{"compound": "tetragonal Cs2ZnSn", "space_group": "I4/m", "method": "r²SCAN", "net magnetic moment μ [μB/atom]": 0.0}
{"compound": "orthorhombic RhCdPb", "space_group": "Pnma", "method": "r²SCAN", "net magnetic moment μ [μB/atom]": 0.0}
{"compound": "hexagonal CeRu3Ge2", "space_group": "P6/mmm", "method": "PBE", "net magnetic moment μ [μB/atom]": 0.0}
{"compound": "Ca2Os2O7", "space_group": "Imm2", "method": "r²SCAN", "net magnetic moment μ [μB/atom]": 0.0}